Computed values

Calculations on a surface Ga atom (bonded to 3 O, and to O of the adsorbate; 2.0 Å below the adsorbate-free surface's top heavy atom) beside intact adsorbed hexafluoroacetylacetone (enol) on bare amorphous InGaZnO4 (coverage 0.86 per nm²) with r2SCAN ΔSCF on r2SCAN+rVV10 geometries (remark: its lab check passed, but had no case like this; one small patch, and a learned potential made the glass; at best metastable, as a reacted form is lower; a bond of the surface opens) yield a ΔE_B(Ga 2p3/2) relative to the substrate line of 0.67 eV, a Ga 2p3/2 BE shift from the substrate line (initial-state part only) of 0.41 eV and a final-state contribution to the Ga 2p3/2 core-level shift relative to the substrate peak of 0.26 eV.
With HSE06 ΔSCF on r2SCAN+rVV10 geometries, we obtain for a surface Ga atom (bonded to F and 3 N; 1.6 Å below the surface's top heavy atom; one of 6 alike) of GaN(10-10), with one F on each top Ga and one H on each top N (remark: its lab check passed, but had no case like this) a ΔE_B(Ga 2p3/2) relative to the substrate line of 0.26 eV.
Calculations on a Ga atom (in C2H6Ga; bonded to 2 C, and to As of the surface) of reacted GaMe3 (split into C2H6Ga (on As) and CH3 (on Ga)) on bare GaAs(110) (coverage 0.74 per nm²) with r2SCAN ΔSCF on r2SCAN+rVV10 geometries (remark: its lab check passed, but had no case like this; other products may be lower) yield a ΔE_B(Ga 2p3/2) relative to the substrate line of 0.58 eV, a Ga 2p3/2 BE shift from the substrate line (initial-state part only) of -0.09 eV and a final-state contribution to the Ga 2p3/2 core-level shift relative to the substrate peak of 0.67 eV.
Calculations on a surface Ga atom (bonded to 3 O; 0.4 Å below the surface's top heavy atom; one of 4 alike) of pristine β-Ga2O3(010) with r2SCAN ΔSCF on r2SCAN+rVV10 geometries (remark: its lab check passed, but had no case like this; the surface is metastable, as it has a lower form) yield a ΔE_B(Ga 2p3/2) relative to the substrate line of 0.50 eV, a Ga 2p3/2 BE shift from the substrate line (initial-state part only) of 0.53 eV and a final-state contribution to the Ga 2p3/2 core-level shift relative to the substrate peak of -0.03 eV.